Computed values

Task: estimate the LAK on r²SCAN geometries result for an O atom (bonded to 1 In and 3 Zn; 3.41 Å from the defect) at an O vacancy (charge 0; the missing O was bonded to 2 In, 1 Ga and 1 Zn; nearest metals In at 1.8 Å, Zn at 1.9 Å, Ga at 2.2 Å, In at 2.7 Å and Zn at 3.2 Å) in InGaZnO₄ in the amorphous state (remark: such values missed their lab check; a learned potential made the glass).
Answer: C_Q (e²qQ/h) of ¹⁷O 3.36 MHz